Simulation summary

PBEsol gives a thin (0001)-oriented layer of YbAl<sub>2</sub>Ge<sub>2</sub> (≈14 Å thick, Al → Cd substitution at the outermost Al sites) a mean distance to the nearest neighbour of 2.615 Å, a height between the outermost atoms of 11.84 Å and a distance from a replaced site to the nearest atom of the rest of the film of 2.551 Å.

r2SCAN gives a neutral Os vacancy in LaOs<sub>4</sub>As<sub>12</sub> [Im-3] (calculated in a cell of 34 atoms) a density of states within about 0.4 eV of the Fermi level of 0.181 states/eV per atom.

HSEsol predicts that Bi<sub>3</sub>Se<sub>3</sub>O [P6<sub>3</sub>/m] (remark: doubtful) has a density of states within about 0.4 eV of the Fermi level of 0.269 states/eV per atom.

r2SCAN+rVV10 gives a neutral Nb vacancy (next to 1 Ir, 12 Mn and 3 Nb) in Nb<sub>3</sub>Mn<sub>8</sub>Ir [P3m1] (36-atom simulation cell, with respect to the elemental phases) a formation energy of 3.73 eV.

MACE-MPA-0 (machine-learned potential) predicts that HfZrN2O [I4mm] has a bulk modulus of 128 GPa.

PET-OMAD-S+D3(BJ) (machine-learned potential) predicts that a neutral Ag-on-Rb antisite defect in RbAg<sub>3</sub>Se<sub>2</sub> [C2/m] (36-atom simulation cell, with respect to the elemental phases) has a formation energy of 3.30 eV.

r2SCAN-L predicts that Ta<sub>5</sub>W<sub>4</sub>Cu [P4/mmm] has a density of states within about 0.2 eV of the Fermi level of 0.839 states/eV per atom.

PBEsol gives Hf<sub>2</sub>Pt<sub>3</sub>Pd [P4mm] a lowest optical phonon at the zone centre (negative if imaginary) of 70.08 cm⁻¹.

PBEsol predicts that a (110)-oriented Fe<sub>5</sub>PtPd<sub>4</sub> surface [P4/mmm] (7.6 Å thick film) has a net magnetic moment of 1.70 μB/atom.

r2SCAN+D3(BJ)-ATM+SOC gives the (11-20) surface of RhTeS2 [R-3m] (5.3 Å film) a work function of 5.06 eV.

PET-OMat-S (machine-learned potential) predicts that Sc<sub>2</sub>Zn [I4/mmm] (remark: without LO-TO splitting) has a highest zone-center phonon frequency of 184 cm-1.

PBEsol predicts that a neutral Ta vacancy (site 1 of 2) in Ta<sub>3</sub>Nb<sub>2</sub>C<sub>5</sub> [Immm] (50-atom simulation cell, with respect to the elemental phases) has a formation energy of 4.50 eV.

r2SCAN gives a (110)-oriented La<sub>2</sub>AsSb surface [P4/mmm] (18.9 Å thick film) a work function of 3.96 eV.

r2SCAN gives WPt<sub>3</sub> [I4/mmm] a volume of 15.2 Å³/atom.

r2SCAN+SOC predicts that TiVMo<sub>2</sub>N<sub>4</sub> [P2/m] has a density of states within about 0.4 eV of the Fermi level of 0.414 states/eV per atom.

r2SCAN predicts that a thin (110)-oriented layer of MgPtIn (roughly 11 angstroms thick) has a density of states within about 0.2 eV of the Fermi level of 0.470 states/eV per atom.

MACE-MPA-0 (machine-learned potential) predicts that Hg at the Al position in NiCu<sub>5</sub>Al<sub>2</sub> [Fddd] (1/8 substitution) has a substitution energy of 1.69 eV.

rVV10 predicts that IrBiS [Pca2<sub>1</sub>] (remark: doubtful: it includes the strain energy of another functional's geometry) has a formation energy of -0.26 eV/atom.

PBEsol predicts that a neutral Ti-on-W antisite (site 1 of 3) in TiTa6W5 [Immm] (24-atom cell, from the pure elements) has a formation energy of 0.34 eV.

rVV10 predicts that an ultrathin sheet of HfZrV<sub>2</sub>S<sub>8</sub> [C2/m] (2 monolayers) has a work function of 6.03 eV.

r2SCAN+D3(BJ) predicts that a neutral interstitial O atom in germanium carbide [P2/m] (calculated in a cell of 32 atoms) has a largest shift of a host atom of 0.287 Å.

PBEsol predicts that the (10-10) surface of NbIrIn [P-62m] (20.0 Å film) has a work function of 4.48 eV.

r2SCAN gives Mg substituting for Zn in WZn6 [Fm-3m] (1 in 24) a density of states within about 0.4 eV of the Fermi level of 0.486 states/eV per atom.

HISS predicts that a (010)-oriented Rb<sub>2</sub>CuTaSe<sub>4</sub> surface [Fddd] (13.8 Å thick film) has an ionization energy of 5.28 eV.